compound; space group; functional; shear modulus (Hill average) [GPa]; Young's modulus (Hill average) [GPa]; Poisson's ratio (Hill average); longitudinal speed of sound in a polycrystal [km/s]; transverse speed of sound in a polycrystal [km/s]; elastic Debye temperature [K]
Cl3 I2 In5; C2/m; PET-OMat-S (machine-learned potential); 3.88; 10.60; 0.366; 2.122; 0.975; 97.28